Crystal & Case & Method & Remark & Added area-specific resistance vs. the undoped boundary [fΩ m²] & Resistance-area product [fΩ m²] & Mean electron reflection probability [%] & Landauer conductance per unit cross-sectional area [×10¹⁵ S/m²] \\
\hline
Ni at the Σ9 (114)[1-10] symmetric tilt grain boundary in bcc W & substituting for W, 1.17 solute atoms per nm² & PBEsol + spin-orbit coupling + Landauer transport & the same calculation in r2SCAN missed its lab check on pure metals' clean boundaries; the functionals differ widely on the added resistance; may not be converged & -0.040 & 1.56 & 55.8 & 0.3572 \\